First-principles data

According to LDA, a two-dimensional crystal of ordered Sn0.5Ge0.5Se (Pmc21, no. 26) (1 ML) (remark: doubtful) has an ionization potential of 4.57 eV.

At the MACE-MPA-0 (machine-learned potential) level, Li4SO3 (P3m1, no. 156) (remark: doubtful: the cell and its end members may not have kept one structure) shows a mixing energy relative to LiO and LiS in the P63/mmc structure of 25.92 meV per atom.

At the WC level, BYNO (Fm-3m, no. 225) (remark: doubtful: it includes the strain energy of another functional's geometry) shows a formation enthalpy of -3.31 eV/atom.

According to LDA+U, the neutral point defect Cu_{i} in HfBa2O4 (I4/mmm, no. 139) (35 atoms per supercell) (remark: doubtful) has a total spin magnetic moment of the cell of 0.003 Bohr magnetons and a maximum local spin moment of 0.000 Bohr magnetons.

At the HSE06 level, a two-dimensional crystal of molybdenum ditelluride shows a calculated max. energy gap near EF of 1.766 eV and a calculated electronic gap between occupied and empty levels of 1.766 eV.

At the PBE level, MoTiSi4 (110) (F222, no. 22) (8.2 Å slab) shows a nearest-neighbor distance averaged over all atoms of 2.490 Å, a film thickness (nucleus to nucleus) of 7.334 Å and a shortest nearest-neighbor distance of 2.426 Å.

According to vdW-DF-C09, the neutral point defect Cu_{i} in chalcopyrite copper gallium sulfide (32-atom cell, μi = μi(pure element)) (remark: doubtful: it includes the strain energy of another functional's geometry) has a formation enthalpy of 2.77 eV.

At the PET-OMat-S (machine-learned potential) level, CuPt-ordered InAs0.5Sb0.5 shows a volume per atom of 33.1 Å³/atom.

According to MS2, rock-salt rubidium chloride (001) (16.7 Å slab) has an ionization potential of 6.20 eV.

According to PBE+D3, the (111) surface of Cs2SnI6 (Fm-3m) (20.0 Å film) has an E_vac − E_CBM of 5.51 eV.

According to PBEsol, Mn3Co (Pm-3m) (remark: doubtful) has a volume per atom of 10.2 Å³/atom.

At the PBE level, a neutral O vacancy (site 2 of 2) in SrCaAl2O6 (P4/mmm) (30-atom cell, from the pure elements) shows a formation enthalpy of -0.14 eV.

According to PET-OMat-S (machine-learned potential), the (010) surface of FeAsS (P21/c) (11.2 Å film) has a surface energy per unit area of 1.04 J/m2.

At the PBEsol level, Al2Sc2YN5 (Immm, no. 71) shows a mean bond length at the Al site for 6-fold coordination of 2.188 Å.

At the PBE level, GaInNSb (11-20) (P3m1, no. 156) (7.7 Å slab) shows an ionization potential of 4.45 eV.

At the r2SCAN level, a film, in (110) orientation, of aluminum arsenide (around 14 angstroms thick, outermost arsenic swapped out for phosphorus) shows an ionization potential of 5.62 eV.